First-principles data

formula	space group	case	functional	remark	result
LaAu2ZnGa2(10-10) slab	P-3m1, #164	11.4 Å thick film	r2SCAN+SOC	-	density of states within about 0.2 eV of the Fermi level 0.528 states/eV per atom
Sr2Au2Bi	-	thin (110)-oriented layer, film thickness ~14 Å, plane indexed on the ordered lattice, La replacing the outermost Sr atoms	r²SCAN	-	density of states within about 0.2 eV of the Fermi level 0.420 states/eV per atom
Zr2WVC4	R3m	(11-20) surface, 7.9 Å film	r2SCAN+SOC	-	density of states within about 0.2 eV of the Fermi level 0.364 states/eV per atom
MgTa4Rh5(101) slab	P4/mmm, #123	11.4 Å thick film	HSE	-	density of states within about 0.2 eV of the Fermi level 0.508 states/eV per atom
Ca3Mg2Ag(110) slab	P4/mmm, #123	7.9 Å thick film	MGGAC	-	density of states within about 0.2 eV of the Fermi level 0.675 states/eV per atom
Rh2CoSe6	-	(100) film, about 9 Å thick (on the ordered crystal's own axes), with Te for the outermost Se	LDA	doubtful: the average over energy may be far from the value at the Fermi level itself, and can even change the other way	density of states within about 0.2 eV of the Fermi level 0.644 states/eV per atom
Ta2Nb2CrN5(110) slab	I4mm, #107	8.6 Å thick film	BEEF-vdW	not the ground state	density of states within about 0.2 eV of the Fermi level 0.336 states/eV per atom; spin polarisation near the Fermi level 3.96 %; largest spin moment on one atom 3.146 μB
MgAg2Cu(100) slab	I4/mmm, #139	10.0 Å thick film	TM	-	density of states within about 0.2 eV of the Fermi level 0.356 states/eV per atom